{"compound": "C40 VSi2(0001) / NaCl-type TiN(111) (7 atomic planes, N termination) / C40 VSi2(0001) interface stack", "system": "bottom layer first, near-coincidence cell with 3, 7 and 3 surface unit cells, strain no more than 0.6%, twist angles between neighbouring crystals' close-packed directions θ_1 = 18°, θ_2 = 18°", "method": "GGA-PBEsol", "remark": "the same calculation in r2SCAN missed its lab check; an idealized interface; a lower structure may exist", "work of adhesion (between the lower VSi2 and the TiN) [J/m²]": 3.29}
{"compound": "WOF3(OH)2²⁻ ion in water solution", "system": "geometry: octahedral, multiplicity: 2", "method": "B3LYP-D4/C-PCM with 12 explicit outer waters", "mean bond length from W to F [Å]": 2.043, "mean bond length from W to oxo [Å]": 1.754, "mean bond length from W to hydroxide [Å]": 1.989, "number of hydrogen bonds donated to the outer waters": 1, "number of hydrogen bonds accepted from the outer waters": 3}
{"compound": "non-crystalline In–Ga–Zn oxide with [In]:[Ga]:[Zn] = 1:2:1", "system": "In atom (bonded to 6 O at 2.06 to 2.59 Å), quenched sample no. 8, free of defects", "method": "LAK on r2SCAN geometries", "remark": "such values missed their lab check, which had only other elements; a learned potential made the glass", "quadrupole coupling C_Q of ¹¹⁵In [MHz]": 210}
{"compound": "amorphous In2O3", "system": "O atom (bonded to 3 In; 3.61 Å from the defect) at an O vacancy with one H 2.5 Å away (charge -1; as H on metal; the missing O was bonded to 3 In; the metals nearest to the vacant site are In at 1.7 Å, In at 2.0 Å, In at 2.5 Å, In at 3.3 Å and In at 4.0 Å)", "method": "HSE06 on r2SCAN geometries", "remark": "such values missed their lab check; a learned potential made the glass; it may ionize in a larger cell; metals trap two of the electrons, and in HSE06 such forms are almost never as stable as charge +1", "quadrupole coupling C_Q of ¹⁷O [MHz]": 3.73}
{"compound": "MgZnO2 in space group Pmc2₁ doped to 1.3×10²¹ cm⁻³ with In on the Mg sublattice (6.25% of sites)", "system": "ordered alloy phase, periodic dopants in the neutral charge state, undoped r2SCAN lattice vectors, spin-orbit effects omitted", "method": "TASK on r2SCAN geometries", "remark": "the same calculation in HSE06 missed its lab check; the Fermi level is uncertain", "Fermi level above the valence band edge [eV]": 4.209, "rise of the absorption edge [eV]": 0.442}
{"compound": "intact Hf-O bond near the interface of amorphous HfO2 on single-layer WS2", "system": "2.2 Å into the amorphous HfO2 from interface 1, total charge 0, reaction: Hf-O + HF → Hf-F + H-O", "method": "r2SCAN+rVV10", "remark": "one path at one site in one model; the start was held apart, and is no minimum; not checked against measurements", "reaction energy (final less initial state) [eV]": -1.31}
{"compound": "InN in the P63mc structure containing 8.9×10²⁰ carbon impurities per cubic centimeter on 2.78% of the indium lattice positions", "system": "neutral dopants in periodic images, cell of undoped host at r2SCAN, C_s, no SOC", "method": "HSE06 on r2SCAN geometries", "remark": "not checked against measurements", "Fermi level above the conduction band edge (undoped host with as many electrons in rigid bands) [eV]": 1.563, "density of states at the Fermi level (undoped host with as many electrons in rigid bands) [per eV per cm³]": 1.5e+21}
{"compound": "amorphous In-Ga-O with In:Ga = 1:5", "system": "Ga atom (bonded to 4 O; 3.34 Å from the defect) at an O vacancy (charge +2; the missing O was bonded to 1 In and 2 Ga; nearest metals In at 2.3 Å, Ga at 2.5 Å, Ga at 2.9 Å, Ga at 3.1 Å and Ga at 3.3 Å)", "method": "HSE06 on r2SCAN geometries", "remark": "such values missed their lab check; a learned potential made the glass; includes a lasting rearrangement of the glass", "quadrupole coupling C_Q of ⁷¹Ga [MHz]": -16.6}
{"compound": "cleavage of CH3C(CH2)NC(CH2)NC(CH2)CH3* into CH3C(CH)NC(CH2)NC(CH2)CH3* and H* on Al/Cu-terminated η2-CuAl(001) (setting with b shortest and a longest)", "method": "optB88-vdW//rev-vdW-DF2", "remark": "not checked against measurements", "reaction energy (each species adsorbed separately) [eV]": -0.01}
{"compound": "monoclinic Ga2O3", "system": "Cl-Be pair (ClO–BeGa), charge +2, at a 4-fold site of Ga and a 3-fold site of O, C1 symmetry, local vibrational mode: the 2nd highest of 2", "method": "r2SCAN meta-GGA", "remark": "the ground state's spin is unsure; may lie within the host's longitudinal optical band", "share of the mode's kinetic energy (on the defect's Be)": 0.51, "share of the mode's kinetic energy (on an O 1.62 Å from the defect's Be)": 0.10, "share of the mode's kinetic energy (on an O 1.58 Å from the defect's Be)": 0.09, "share of the mode's kinetic energy (on a nearby O)": 0.06, "share of the mode's kinetic energy (on an O 1.57 Å from the defect's Be)": 0.05}
{"compound": "w-AlN", "system": "Cr replacing Al (CrAl), net magnetization 1 μB (q = +2), 2 μB (q = +1)", "method": "HSE06 hybrid DFT", "transition level above valence band (+2/+1) [eV]": 0.14, "transition level below conduction band (+2/+1) [eV]": 5.45}
{"compound": "Al3Hf", "space_group": "No. 139", "system": "suspended (001)-oriented film, 0.66 nm in thickness,, D0₂₂ phase, N = 3 layers, double-sided Al termination, 300 K, j ∥ [010]", "method": "PBEsol + non-self-consistent spin-orbit coupling on rescaled r2SCAN geometries", "remark": "not checked against measurements", "ballistic conductance per width (Fermi level shifted by -0.2 eV) [G₀/nm]": 3.62, "ballistic conductance per width (Fermi level shifted by -0.1 eV) [G₀/nm]": 3.66, "ballistic conductance per width (Fermi level shifted by +0.1 eV) [G₀/nm]": 5.85, "ballistic conductance per width (Fermi level shifted by +0.2 eV) [G₀/nm]": 6.05}
{"compound": "amorphous HfO2/monolayer MoS2 stack", "system": "O atom (bonded to 3 Hf at 2.12 to 2.29 Å; 0.0 Å from the defect's centre; 2.0 Å into the amorphous HfO2 from the interface) at an O dangling bond (backed by three Hf) (charge 0; spin moment 1 μB; 2.0 Å into the amorphous HfO2 from the interface) in a stack", "method": "r2SCAN ΔSCF on HSE06+D3(BJ) geometries", "remark": "atoms' shifts narrowly missed their lab check; one small model of the interface; the mean of any spin-split line; the carrier is trapped on other atoms nearby", "core-level O 1s binding-energy shift (relative to the same atom without the defect) [eV]": -2.24}
{"compound": "clean AlAs(110)", "system": "reaction H2S(g) → SH* + H* (dissociative adsorption; SH goes to the Al atom and H to the As atom) at two bonded surface atoms (bare Al and bare As), 1.36 nm² cell", "method": "transition-state theory on rev-vdW-DF2//r2SCAN+rVV10", "remark": "r2SCAN+rVV10 missed its lab check on barriers", "log10 of the rate of crossing the barrier in s⁻¹ (from the gas at 1 Torr, per free site, 400 °C)": 3.5, "log10 of the rate of crossing the barrier in s⁻¹ (from the gas at 1 Torr, per free site, 550 °C)": 3.4, "log10 of the rate of crossing the barrier in s⁻¹ (from the gas at 1 Torr, per free site, 700 °C)": 3.3, "log10 of the rate constant of crossing the barrier in s⁻¹ (from the adsorbed state, 400 °C)": 7.3, "log10 of the rate constant of crossing the barrier in s⁻¹ (from the adsorbed state, 550 °C)": 8.4, "log10 of the rate constant of crossing the barrier in s⁻¹ (from the adsorbed state, 700 °C)": 9.2}
{"compound": "amorphous Ga-Zn-O with Ga:Zn = 2:1", "system": "O atom (bonded to 3 Ga; 2.47 Å from the defect) at an O vacancy (charge 0; the missing O was bonded to 2 Ga and 2 Zn; nearest metals Zn at 1.6 Å, Zn at 1.6 Å, Ga at 1.9 Å, Ga at 2.5 Å and Ga at 3.5 Å)", "method": "LAK on r2SCAN geometries", "remark": "such values missed their lab check; a learned potential made the glass", "quadrupole coupling C_Q of ¹⁷O [MHz]": 3.91}
{"compound": "Al(CH3)3* + RuCl2(CO)3* -> Al(CH3)3Cl* + RuCl(CO)3* on Al/Ru-terminated RuAl (110)", "method": "r2SCAN+rVV10//rev-vdW-DF2", "remark": "the same calculation in rev-vdW-DF2 missed its lab check; the energy of spin polarization is rev-vdW-DF2's; only an estimate, as no saddle converged; the slab's lower magnetic state isn't used", "activation barrier from the separately adsorbed reactants [eV]": 4.62}
{"compound": "Al3Ti", "space_group": "No. 139", "system": "suspended (112)-oriented film, 0.91 nm in thickness,, D0₂₂ (tI8) structure, thickness 4 atomic layers", "method": "PBEsol on rescaled r2SCAN geometries", "remark": "functionals differ widely on its moments", "largest atomic magnetic moment [μB]": 0.00}
{"compound": "Ni3Si", "space_group": "Pm-3m", "system": "L12 structure", "method": "RPBE", "lattice constant a [Å]": 3.533, "experimental value": "a = 3.5 Å (L1_2)"}
{"compound": "fluorinated monoclinic HfO2(001), with 7.6 bridging F per nm²", "system": "recoil ejection of O from the surface, kick 25° from the outward normal at a random open azimuth to the O atom, which has 2 O-Hf bonds to the surface and lies 0.21 Å below the highest atom, 1.06 nm² cell at 0 K", "method": "PBEsol on r2SCAN geometries", "remark": "not checked against measurements", "frozen-atom removal energy (to take neutral O far away with every atom frozen) [eV]": 10.14}
{"compound": "MgO", "space_group": "No. 225", "system": "Sc-Ga pair (ScMg–GaMg), most favourable atomic arrangement for each defect charge", "method": "HSE06 hybrid DFT", "remark": "the supercell may bias an open shell's anisotropy; not checked against measurements", "transition level above the valence band top at a hydrostatic volume change of -1.5% (0/-1) [eV]": 6.484, "transition level above the valence band top at a hydrostatic volume change of +1.5% (0/-1) [eV]": 6.352, "transition level above the valence band top at -2% biaxial strain in the (001) plane in the most favourable orientation (0/-1) [eV]": 6.437, "transition level above the valence band top at -1% strain under uniaxial stress along [110] in the most favourable orientation (0/-1) [eV]": 6.408, "transition level above the valence band top at +1% strain under uniaxial stress along [110] in the most favourable orientation (0/-1) [eV]": 6.360}
{"compound": "clean (110) surface of tungsten", "system": "etch step CH3F(g) → CH3 (on 3 W) + F (on 1 W) (CH3F breaking its C-F bond), 1.13 nm^2 surface supercell", "method": "transition-state theory on r2SCAN+rVV10", "remark": "not checked against measurements", "log10 of the rate of crossing the barrier in s⁻¹ (from the gas at 1 Torr, per free site, 25 °C)": -1.9, "log10 of the rate of crossing the barrier in s⁻¹ (from the gas at 1 Torr, per free site, 250 °C)": 0.5, "log10 of the rate of crossing the barrier in s⁻¹ (from the gas at 1 Torr, per free site, 600 °C)": 2.1, "log10 of the rate constant of crossing the barrier in s⁻¹ (from the adsorbed state, 25 °C)": 1.3, "log10 of the rate constant of crossing the barrier in s⁻¹ (from the adsorbed state, 250 °C)": 6.6, "log10 of the rate constant of crossing the barrier in s⁻¹ (from the adsorbed state, 600 °C)": 9.5}
{"compound": "gas-phase dissociative ionization e⁻ + Zr(OMe)4(SMe2) → Zr(OMe)3(SMe2) + OCH3⁺ (rearranged) + 2 e⁻", "method": "B2GP-PLYP-D3(BJ)//ωB97X-D3(BJ)", "remark": "not checked against measurements", "thermochemical threshold energy at 0 K [eV]": 12.09}
{"compound": "amorphous SiO2 with 1.4 free OH per nm²", "system": "reaction Si(tfac)2* + Htfac(g) → Si(tfac)3* + H* (on O) (tfac = trifluoroacetylacetonate) at a top Si atom (originally bonded to 4 O), 1.45 nm² cell", "method": "r2SCAN+rVV10", "remark": "not checked against measurements; a state may be metastable; another Si also takes a fifth neighbour, which the equation doesn't show; crowded by its periodic images; one patch of a glass that a learned potential made; the site is in a strained three-membered ring; the surface is metastable, as it has a lower form", "reaction energy of the ligand's uptake [eV]": -0.84}
{"compound": "an O vacancy holding two H in amorphous Ga-Zn oxide (Ga:Zn = 1:5)", "method": "DD-PBE0", "remark": "a learned potential made the glass; not checked against measurements", "standard deviation over sites of the lowest single-hop barrier (charge 0, from two H on metals to one H on metal and a hydroxyl) [eV]": 0.48, "standard deviation over sites of the lowest single-hop barrier (charge 0, from two H on metals to H2) [eV]": 0.33}